DFT results

underdense amorphous InGaZnO4 of density 5.24 g/cm³, Zn atom (bonded to 3 O and 1 H; to 4 O without the defect; 1.72 Å from the defect) at interstitial H (charge -1; as H on metal; nearest metals Zn at 1.6 Å, Zn at 1.7 Å, Ga at 3.0 Å, In at 3.1 Å and Zn at 3.1 Å) by HSE06 on r2SCAN geometries (remark: such values missed their lab check; a learned potential made the glass; usually not the lowest form at this charge; includes a lasting rearrangement of the glass) => quadrupole coupling C_Q of ⁶⁷Zn -17.4 MHz
amorphous In-Ga-Zn oxide (In:Ga:Zn = 1:1:4), Zn atom (bonded to 4 O; 3.33 Å from the defect) at interstitial H (charge +1; as a hydroxyl; nearest metals Ga at 2.5 Å, Zn at 2.5 Å, Zn at 2.5 Å, Zn at 2.6 Å and Zn at 2.9 Å) by LAK on r2SCAN geometries (remark: such values missed their lab check; a learned potential made the glass) => quadrupole coupling C_Q of ⁶⁷Zn 31.9 MHz
a-In-Zn-O (cation ratio In:Zn = 1:3), Zn atom (bonded to 4 O; 3.08 Å from the defect) at an O vacancy holding one H (charge +1; as H on metal; the missing O was bonded to 1 In and 3 Zn; nearest metals Zn at 1.7 Å, In at 2.1 Å, Zn at 2.2 Å, Zn at 2.5 Å and Zn at 3.1 Å) by HSE06 on r2SCAN geometries (remark: such values missed their lab check; a learned potential made the glass) => quadrupole coupling C_Q of ⁶⁷Zn 14.4 MHz
In-Ga-Zn oxide (amorphous, 1:1:2 metal atomic ratio), Zn atom (bonded to 4 O; 2.77 Å from the defect) at interstitial H (charge +1; as a hydroxyl; nearest metals Ga at 2.4 Å, Zn at 2.5 Å, Zn at 2.6 Å, Zn at 2.8 Å and Ga at 2.9 Å) by r2SCAN (remark: such values missed their lab check; a learned potential made the glass) => quadrupole coupling C_Q of ⁶⁷Zn 11.6 MHz, field-gradient asymmetry η 0.35
In-Ga-Zn oxide (amorphous, 2:1:2 metal atomic ratio), Zn atom (bonded to 4 O; 2.88 Å from the defect) at an O vacancy (charge +2; the missing O was bonded to 2 In and 2 Zn; nearest metals Zn at 1.8 Å, In at 2.3 Å, Zn at 2.9 Å, In at 2.9 Å and Zn at 3.2 Å) by r2SCAN (remark: such values missed their lab check; a learned potential made the glass) => quadrupole coupling C_Q of ⁶⁷Zn -14.1 MHz, field-gradient asymmetry η 0.76